Q: What does PBEsol give for the Ru-Ag compound RuAg (space group Cmmm)?
A: The magnetic moment is 0.23 μB per atom.

Q: What does LDA give for Ru4HgPb (space group P-6m2) (remark: doubtful)?
A: The magnetic moment is 0.29 μB per atom.

Q: What does r²SCAN give for Ruddlesden–Popper Sr3Ru2O7 (space group I4/mmm)?
A: The magnetic moment is 0.34 μB per atom.

Q: What does r²SCAN give for the V-Co-Pb compound VCo2Pb (space group Fm-3m)?
A: The magnetic moment is 0.75 μB per atom.

Q: What does LDA give for L12 CoNi3 (space group Pm-3m)?
A: The magnetic moment is 0.88 μB per atom.
In experiments on Co0.25Ni0.75 (alloy, Fm-3m), the saturation moment per atom is 0.89 μB.

Q: What does PBE+U give for Ag2Ni2Si2O7 (space group Ama2)?
A: The magnetic moment is 0.31 μB per atom.

Q: What does PBEsol+U give for PbCrO3 (space group Pm-3m) (remark: not the ground state)?
A: The magnetic moment is 0.40 μB per atom.

Q: What does PBEsol give for ScMn2AlAs (scandium manganese aluminum arsenide) (space group I4mm) (collinear AFM, moments changing sign from one (001) plane to the next)?
A: The magnetic moment is 0.00 μB per atom.

Task: estimate the PBEsol result for L12 PtNi3 (space group Pm-3m).
Answer: magnetic moment 0.62 μB per atom
In experiments on PtNi3 (Pm-3m), the saturation moment per atom is 0.38 μB (Cu3Au type (L1_2), ordered, annealed, ordered; extrapolated to 0 K).

Task: estimate the PBEsol+U result for La2NiSnO6 (space group P21/c) (spins ferromagnetic).
Answer: magnetic moment 0.20 μB per atom

Task: estimate the PW91 result for face-centered cubic Co (uniaxial strain ∥ [111]: +1%).
Answer: magnetic moment 1.66 μB per atom
In the lab, unstrained Co (fcc, Fm-3m) shows a saturation moment per atom of 1.753 μB (0 K).

Q: What does PBE+U give for RbCrSe2O6 (space group P63mc)?
A: The magnetic moment is 0.30 μB per atom.

Q: What does PBEsol give for WVO4 (tungsten vanadium oxide) (space group Cmmm)?
A: The magnetic moment is 0.34 μB per atom.

Task: estimate the r²SCAN result for SnCuSi2O6 (space group C2/c).
Answer: magnetic moment 0.10 μB per atom

Q: What does PW91 give for K2ReCl3Br3 (space group R3m)?
A: The magnetic moment is 0.33 μB per atom.

Q: What does PBEsol give for a 2D sheet of CrFeBr6 (chromium iron bromide)?
A: The magnetic moment is 0.25 μB per atom.

Q: What does PBE give for B1 FeO (uniaxial strain ∥ [111]: +1.5%)?
A: The magnetic moment is 2.00 μB per atom.

Q: What does r²SCAN give for orthorhombic Fe3B?
A: The magnetic moment is 1.79 μB per atom.

Q: What does PBE give for the Co-Ru compound CoRu (space group P4/mmm) (remark: doubtful)?
A: The magnetic moment is 0.31 μB per atom.

Q: What does LDA give for FeNi2Ge (iron nickel germanide) (space group P4/mmm) ((001) biaxial strain, ε = -1%) (remark: not the ground state)?
A: The magnetic moment is 0.57 μB per atom.

Q: What does revPBE give for a sheet of PbMnCl2I2 (+4.8% biaxial strain in its plane)?
A: The magnetic moment is 0.83 μB per atom.

Task: estimate the LDA result for EuPd2As2 (europium palladium arsenide) (space group P4/mmm).
Answer: magnetic moment 1.37 μB per atom

Task: estimate the LDA result for Mn3ZnTe4 (manganese zinc telluride) (space group P-43m).
Answer: magnetic moment 1.74 μB per atom

Q: What does HSE06 give for A-site-ordered spinel CuGaCr4S8?
A: The magnetic moment is 0.86 μB per atom.

Q: What does PBE give for InAlCuO4 (indium aluminum copper oxide) (space group R3m)?
A: The magnetic moment is 0.14 μB per atom.

Q: What does PBEsol give for Co2OTe (space group P3m1) (+1.2% uniaxial strain along [11-20])?
A: The magnetic moment is 0.65 μB per atom.

Q: What does r²SCAN give for Mn2Ni2N (manganese nickel nitride) (space group Cmmm)?
A: The magnetic moment is 1.61 μB per atom.

Q: What does PBE give for the Y-Mn-Bi compound YMnBi2 (space group I4/mmm) (+4.5% biaxial strain parallel to (100), zero out-of-plane strain)?
A: The magnetic moment is 1.02 μB per atom.

Task: estimate the WC result for the Co-Cu-Ga compound CoCu2Ga (space group P4mm).
Answer: magnetic moment 0.07 μB per atom

Task: estimate the r²SCAN result for the Zr-Os-Co compound Zr2OsCo3 (space group R-3m).
Answer: magnetic moment 0.64 μB per atom

Task: estimate the PBE+U result for Li3Mn6O13 (lithium manganese oxide) (space group C2/m).
Answer: magnetic moment 0.86 μB per atom

Task: estimate the WC result for the Fe-Cd-In compound FeCdIn8 (space group C222).
Answer: magnetic moment 0.19 μB per atom